Calculated properties

crystal	space group	method	magnetization M [Bohr magnetons per atom]
SrScRh6B4 (strontium scandium rhodium boride)	Pmmm	r2SCAN meta-GGA	0.0
Np2O2BrCl	P4mm	r2SCAN meta-GGA	1.3
Na2ReBr6 (sodium hexabromorhenate(IV))	R-3	r²SCAN+rVV10	0.0
NaBa3US6	R-3c	r²SCAN+rVV10	0.0
intermetallic Ba4PdAu	C2/c	r²SCAN+rVV10	0.1
intermetallic V4FeNi5	P4/mmm	r2SCAN meta-GGA	0.0
MgFe3Ru3P4 (magnesium iron ruthenium phosphide)	P-6m2	r2SCAN meta-GGA	0.0
K2CuPdF6 (potassium copper palladium fluoride)	I4/mmm	r²SCAN+U	0.0
CaCu(CO3)2	P-1	r²SCAN+U	0.1
Nb4FeGa	P4/mcc	r2SCAN meta-GGA	0.0
SrGeOsO6	C2	r2SCAN meta-GGA	0.0
AgZnCoF6 (silver zinc cobalt fluoride)	Cc	r²SCAN+U	0.0
Ra2PtPuO6	Fm-3m	r²SCAN+U	0.4
Na3NiSiO4(CO3)	P2_1/m	r²SCAN+U	0.1
Na2Ca2ReO6 (sodium calcium rhenium oxide)	C2/m	r2SCAN meta-GGA	0.0
BaFe(PO4)2	C2/m	r²SCAN+U	0.3
RhGeO4	I4_1md	r2SCAN meta-GGA	0.2
intermetallic ScZr2Ti2	P4/mbm	r2SCAN meta-GGA	0.0
NaPuF4 (sodium plutonium fluoride)	P4/mmm	r²SCAN+U	0.0
Sr3V2H2O5	Immm	r2SCAN meta-GGA	0.0
Ti2MnPdPt2Al2	P-4m2	r2SCAN meta-GGA	0.0
intermetallic VZn5	Cmmm	r2SCAN meta-GGA	0.0
intermetallic NbMn4Zn	F-43m	r2SCAN meta-GGA	0.0
V4Co5As5	I-4	r2SCAN meta-GGA	0.0